MgHg3SeTe3 [R3m], S substituting for Te (next to 1 Hg and 3 Mg), 1 in 12 by rev-vdW-DF2 -> theoretical highest occupied to lowest unoccupied eigenvalue gap 0.000 eV
TiV5W2 [I4/mmm, no. 139], tantalum-for-titanium substitution, 1 in 4 by HISS -> D(E) averaged from about 0.4 eV below to about 0.4 eV above EF 0.862 states/eV per atom
In3Al5PAs7 [Pm, no. 6] by HSE06 -> theoretical largest gap near EF 1.885 eV, theoretical highest occupied to lowest unoccupied eigenvalue gap 1.885 eV
CaZn2Sb2 [Amm2], P substituting for Sb (8-fold site), 1 in 12 by PBEsol -> D(E) averaged from about 0.4 eV below to about 0.4 eV above EF 0.139 states/eV per atom
YZnGa3, (100) film, about 8 Å thick, with Sn for the outermost Ga by PBEsol (remark: doubtful) -> D(E) averaged from about 0.2 eV below to about 0.2 eV above EF 0.428 states/eV per atom
ZnHgGe2P2As2 [P1, no. 1] by LC-ωPBE (remark: doubtful: it includes the strain energy of another functional's geometry) -> formation energy referenced to the Cc phases of ZnGePAs and HgGePAs 4.111 meV per atom
WMoSSe3 [P21/m, no. 11], two-dimensional (2D) nanosheet, 1 layer by r²SCAN+D3(BJ) (remark: doubtful) -> IP 5.71 eV
FrGaS2 [C2/c, no. 15], (001)-oriented surface, 10.9 Å film by HSE06 -> theoretical Eg (direct) 3.648 eV
SrPtIn [P-62m], (10-10) surface, 6.6 Å film by HSE06 (remark: doubtful) -> D(E) averaged from about 0.2 eV below to about 0.2 eV above EF 0.356 states/eV per atom
UPt [Cmcm, no. 63], (001)-oriented surface, 4.0 Å film by r2SCAN (remark: doubtful: it includes the strain energy of another functional's geometry) -> γ_surf 1.32 J/m2
ordered Cd0.5Hg0.5Se [I-42d, no. 122], bismuth-for-selenium substitution, 1 in 16 by LDA -> theoretical highest occupied to lowest unoccupied eigenvalue gap 0.000 eV
alpha-cristobalite silica by N12-SX -> theoretical energy gap 7.66 eV [expt.: SiO2 (quartz, P3121): band gap 9.0 eV (approximate)]
Pd20Ag3Au [I4/mmm, no. 139] by PET-OMat-S (machine-learned potential) -> cell volume per atom 15.7 Å3/atom
Pd2Te3 [R-3c], (10-11) surface, 8.6 Å film by PBEsol -> work function 4.89 eV
Na3Cu3P2Se2S6 [P1, no. 1] by PBEsol -> formation energy referenced to the P1 phases of Na3Cu3P2S8 and Na3Cu3P2Se8 1.392 meV per atom
Er2O2Se (erbium oxyselenide) [P-3m1, no. 164] by HSE06 -> total magnetic moment per atom 1.20 μ_B/atom
Mn2Fe [C2/m], (100) surface, 17.3 Å film by PBEsol -> γ_surf 3.79 J/m2
BaC2 (barium carbide) [C2/c, no. 15], yttrium-for-barium substitution, 1 in 8 by vdW-DF-cx (remark: doubtful: it includes the strain energy of another functional's geometry) -> energy of substitution -0.47 eV
Nb6PtB7 [C2/c], far pair by BEEF-vdW -> D(E) averaged from about 0.4 eV below to about 0.4 eV above EF 0.363 states/eV per atom
Sr2Ag3ZnAl4 [P-4m2, no. 115] by PET-OMAD-S (machine-learned potential) -> Voigt–Reuss–Hill shear modulus 26.71 GPa, Young's modulus E in the Hill approximation 69.98 GPa, elastic modulus C11 102.7 GPa, elastic modulus C12 26.90 GPa, elastic modulus C13 50.36 GPa, elastic modulus C33 93.49 GPa
La6SnBi [P4/mmm, no. 123] by r2SCAN -> D(E) averaged from about 0.4 eV below to about 0.4 eV above EF 1.187 states/eV per atom
RuGaF6 [R-3, no. 148], neutral gallium on the ruthenium site, 32-atom cell by B3LYP -> theoretical highest occupied to lowest unoccupied eigenvalue gap 2.869 eV, M_tot per cell 3 Bohr magnetons, max. atomic spin moment ms 0.737 Bohr magnetons
Co2NiRu5Ge2Si6 [P1] by r2SCAN -> E_f -0.45 eV per atom
Pd2AgSn8 [C2/m, no. 12], (100)-oriented surface, 8.2 Å film by r2SCAN -> work function 4.33 eV
NaRhS2 [P-3m1], (11-20) surface, 9.0 Å film by mTASK -> IP 4.38 eV
Y6RuSb2 [P-62m, no. 189], neutral yttrium vacancy (11-fold site), 27-atom cell, from the pure elements by PET-OMAD-S (machine-learned potential) -> defect formation energy 1.95 eV
MgYSn2 [I4/mmm, no. 139] by MACE-MPA-0 (machine-learned potential) -> Voigt–Reuss–Hill shear modulus 11.62 GPa, Young's modulus E in the Hill approximation 32.29 GPa, elastic modulus C11 54.79 GPa, elastic modulus C12 46.78 GPa, elastic modulus C13 39.47 GPa, elastic modulus C33 78.72 GPa
Ca4Mg [I4/m, no. 87], (001)-oriented surface, 10.0 Å film by PBEsol -> γ_surf 0.59 J/m2
Ag2SbS3 [Imm2, no. 44], (010)-oriented surface, 11.8 Å film by PBEsol (remark: doubtful: the cells may differ in a second way, such as a distortion that only some of them made, so their differences needn't come from the stated change) -> γ_surf 0.28 J/m2
Ta5Co [C2/m], (100) surface, 9.6 Å film by HSE06 (remark: doubtful: the cells may be in different spin or electronic states, so their differences needn't come from the stated change) -> D(E) averaged from about 0.2 eV below to about 0.2 eV above EF 0.586 states/eV per atom
La2PtAs [Cmcm, no. 63], (010)-oriented surface, 11.8 Å film by WC -> work function 3.23 eV
HfFe4Ge6 [I-42m, no. 121] by PET-OMat-S (machine-learned potential) -> Voigt–Reuss–Hill shear modulus 84.74 GPa, Young's modulus E in the Hill approximation 213.8 GPa, elastic modulus C11 283.2 GPa, elastic modulus C12 53.06 GPa, elastic modulus C13 99.97 GPa, elastic modulus C33 273.6 GPa